CsAlS2 (space group C2/c) by r²SCAN+D4 → ε(0) 6.7
Cs$_2$S$_2$O$_5$ (space group P1) by r2SCAN meta-GGA → ε(0) 5.6
ZnInGaS$_3$Te (space group P1) by DFT (PBEsol) → ε(0) 10.8
tetragonal zircon BiVO$_4$, +1.6% biaxial strain in the (001) plane by DFT (PBEsol) (remark: doubtful: two programs disagree under PBEsol) → ε(0) 53.7; vs experimental value: unstrained BiVO4 (C2/c): static permittivity 68 (ceramic, microwave frequency)
ZnCd3SSe2Te (space group P1) by DFT (PBEsol) (remark: doubtful) → ε(0) 11.4
cubic ZnS, +2% uniaxial strain along [001], other dimensions held by r2SCAN meta-GGA → ε(0) 8.8; vs experimental value: unstrained ZnS (cubic, F-43m): static permittivity 8.2 (single crystal, free (constant stress))
Rb$_2$PdBr$_4$ (space group I4/mmm) by DFT (PBEsol) → ε(0) 5.3
NaAlPoTe (space group Ima2) by r2SCAN meta-GGA → ε(0) 20.1
monoclinic AlNbO4 (space group C2/m), +3% uniaxial strain along [010] by r2SCAN meta-GGA → ε(0) 14.9; vs experimental value: unstrained AlNbO4 (C2/m): static permittivity 12 (ceramic, microwave frequency)
SrAlInSnO6 (space group R3) by DFT (PBEsol) → ε(0) 12.5
pyrochlore Lu$_2$Ti$_2$O$_7$, at 1.5 GPa by r2SCAN meta-GGA → ε(0) 212.6
Mg$_2$ZnO$_3$ (space group Cc) by DFT (PBEsol) → ε(0) 7.0